Calculated properties

crystal; case; method; remark; result
a-Si3N4 with 4.3 NH2/nm² and 4.3 NH/nm²; "reaction [C2H2N3]* + MoO2Cl2 → Cl* + [C2H2N3]MoO2Cl at a full inhibitor layer of 1,2,4-triazole (bound by triazole + NH2* → C2H2N3* + NH3; 3.4 per nm²), 1.16 nm² cell"; r2SCAN+rVV10; "an unconfirmed saddle; one patch of a glass that a learned potential made; the slab has a lower form"; "Bader charge of the reacting Si atom at the transition state 3.11 e; Bader charge of the reacting N atom at the transition state -0.78 e; Bader charge of the reacting Mo atom at the transition state 2.51 e; Bader charge of the reacting Cl atom at the transition state -0.70 e"
oxygen vacancy (V_O) in amorphous indium gallium zinc oxide with In:Ga:Zn = 1:1:4; -; HISS; "a learned potential made the glass; not checked against measurements; in r2SCAN it would probably ionise first at most sites; a larger cell would probably lower r2SCAN's barrier at most sites"; σ_sites of the minimum single-hop vacancy hopping barrier, q = 0 0.48 eV
loss of one H atom from adsorbed CH3C(C)CHC(CH2)CH3 to the Ru(0001) surface, leaving CH3C(C)CHC(CH)CH3* and H*; -; RPBE//rev-vdW-DF2; -; activation energy (Ea) relative to the adsorbed reactant state 0.34 eV
underdense amorphous InGaZnO4 of density 5.24 g/cm³; "O atom (bonded to 1 In, 1 Ga and 1 Zn; 3.94 Å from the defect) at interstitial H (charge -1; as H on metal; nearest metals Ga at 1.6 Å, Zn at 1.7 Å, In at 3.3 Å, Ga at 3.4 Å and In at 3.4 Å)"; DFT (r2SCAN); "not checked against measurements; a learned potential made the glass; usually not the lowest form at this charge; without the cell's charged background, about 0.2 eV higher per unit of positive charge; with the core hole its sign may differ"; "O 1s BE shift (initial state only) vs. mean O BE of the defect-free film -0.18 eV; initial-state O 1s core-level binding energy shift relative to the same atom in the defect-free structure -0.06 eV"
an isolated pair of neutral Te and Pt atoms; lowest electronic state found; scalar-relativistic r2SCAN; -; "energy gap between the two lowest electronic configurations found at 1.6 Å 0.95 eV; energy gap between the two lowest electronic configurations found at 1.8 Å 0.96 eV; energy gap between the two lowest electronic configurations found at 2 Å 0.98 eV; energy gap between the two lowest electronic configurations found at 2.2 Å 0.98 eV"
gas-phase reaction Ti(NMe2)3(O2CH) → Ti(NMe2)3 + O2CH; -; ωB97M-V//PBE0-D3(BJ); not checked against measurements; "bond dissociation enthalpy at 298 K 476.8 kJ mol⁻¹; reaction Gibbs free energy at 298 K and 1 bar 422 kJ mol⁻¹; reaction Gibbs free energy at 500 K and 1 bar 384 kJ mol⁻¹; reaction Gibbs free energy at 700 K and 1 bar 347 kJ mol⁻¹"
[MoO3(H3SiO4)]- (solvent: water); "tetrahedral, singlet, ligand bound by 1 O, protonated at O ×3; ligand, in any protonation state: silicate"; B3LYP-D4/C-PCM with no outer waters; -; largest harmonic wavenumber 3818 cm⁻¹
TiSi2(001) (Strukturbericht C54, clean surface); N atom (bonded to 2 C and Hf) of intact adsorbed HfCp(NMe2)3, coverage 0.64 per nm²; r2SCAN ΔSCF on r2SCAN+rVV10 geometries; "not checked against measurements; the thin slab distorts; the surface is metastable, as it has a lower form; partly dissociated, with a bond stretched by over 18%; the hole is probably overscreened in this small cell; a charge-transfer final state, so the main line may lie higher"; "chemical shift ΔEb of the N 1s core level, vacuum-referenced by adding the adsorbate-free surface's work function, relative to N bound to 2 C and Hf in an isolated HfCp(NMe2)3 molecule -1.10 eV; final-state (screening) part of the N 1s shift (relative to N bonded to 2 C and Hf in gaseous HfCp(NMe2)3, after adding the adsorbate-free surface's work function) -1.75 eV"